Computed values

Formula; Case; Functional; Remark; ¹⁷O C_Q [MHz]
low-density amorphous InGaZnO₄ (4.75 g/cm³); "O atom (bonded to 1 In and 2 Ga; 2.14 Å from the defect) at interstitial H (charge +1; as a hydroxyl; nearest metals Zn at 2.4 Å, In at 2.5 Å, Zn at 2.6 Å, Ga at 3.3 Å and Ga at 3.7 Å)"; HSE06 on r2SCAN geometries; "such values missed their lab check; a learned potential made the glass"; 4.04